Computed values

1. ordered In₀.₅Ga₀.₅Se in P1̄: PET-OMat-S (machine-learned potential) Debye temperature (elastic) 137.6 K
2. Sr3CaPd4P4 in Pmm2: MACE-MPA-0 (machine-learned potential) Debye temperature (elastic) 293.2 K
3. dicalcium germanate (Ca₂GeO₄) in Fddd: HSE Debye temperature (elastic) 487.8 K
4. Pb₄Si₄Ge₅C₃ in Imm2: PET-MAD-S 1.6 (machine-learned potential) Debye temperature (elastic) 240.9 K
5. BaSrBiAt in R3m: GGA-PBEsol Debye temperature (elastic) 131.7 K
6. LiLuSTe in P3m1: GGA-PBEsol Debye temperature (elastic) 188.4 K
7. AgAu₃In₄O₈ in R3̄m: GGA-PBEsol Debye temperature (elastic) 269.4 K
8. Sc₄NS in C2/m: GGA-PBEsol Debye temperature (elastic) 453.1 K
9. LaSc2Ga4 in Immm: GGA-PBEsol Debye temperature (elastic) 345.8 K
10. La₃Pd in Cmcm: GGA-PBEsol Debye temperature (elastic) 158.4 K
11. TaCrMo₄ in P2/m: GGA-PBEsol Debye temperature (elastic) 429.6 K
12. La₃Al₃Ga₂SnO₁₄ in P321: MACE-MPA-0 (machine-learned potential) Debye temperature (elastic) 388.6 K
13. BaSrTiSnO₆ in F4̄3m: AM05+U Debye temperature (elastic) 565.7 K
14. ZrSc2Sn in P4/mmm: PET-MAD-S 1.6 (machine-learned potential) Debye temperature (elastic) 284.8 K
15. ordered Ta₀.₇₅Nb₀.₂₅AsSe in C2: PET-OMat-S (machine-learned potential) Debye temperature (elastic) 318.5 K
16. ordered NaBa₀.₅Sr₀.₅BO₃ in Cm: GGA-PBEsol Debye temperature (elastic) 398.9 K, maximum zone-centre phonon frequency ω_max of the modelled cell 1230 cm-1